Simulation summary

aqueous [Cr(C2H3O2)(H2O)5]²⁺, octahedral, quartet, ligand bound by 1 carboxyl O; ligand, in any protonation state: acetate by B3LYP-D4/C-PCM with 12 explicit outer waters → mean bond length from Cr to the ligand's carboxyl O 1.981 Å, mean bond length from Cr to water 1.998 Å, number of hydrogen bonds donated to the outer waters 9, number of hydrogen bonds accepted from the outer waters 2